Computed values

Si(100)-(2×1), with one F on each dimer atom, etch step F2(g) → F (on a further Si and a further Si) + F (on its neighbour Si), with the surface's Si-Si parted (the first reaction of F2 near the Si-Si dimer bond of (*Si)2(*SiF)SiF), 1.18 nm² cell by rev-vdW-DF2//r²SCAN+rVV10 (remark: not checked against measurements) => energy of adsorption before the reaction step (negative if bound) -0.10 eV, E(product) − E(separated reactants) -6.41 eV